Q: What does r2SCAN+rVV10 give for a freestanding Hf0.5Zr0.5O2 membrane with (110) faces and 2 cation layers, derived from the tetragonal P42/nmc polymorph (indexed on a 3.6 × 3.6 × 5.2 Å cell, Hf and Zr in alternate planes, in-plane lattice relaxed, with areas as cut, bare, held to its symmetry) (remark: not checked against measurements; the film left that phase as it relaxed, and what it became depends on the search; the k-mesh can miss a band edge)?
A: The mean ionization potential (IP) of the top and bottom surfaces is 7.80 eV, the electron affinity averaged over both surfaces is 6.39 eV and the computed band gap (counting any surface states) is 1.41 eV.

Q: What does r2SCAN+rVV10 give for a freestanding (011)-oriented monoclinic HfO2 (P21/c) thin film with a thickness of 8 cation layers (O → NH substitution, 3 per 37 Å² on each side) (remark: the same calculation in HSE06 missed its lab check; sensitive to the arrangement of H; the k-mesh can miss a band edge)?
A: The bulk-referenced ionization potential (average of the two surfaces) is 5.61 eV.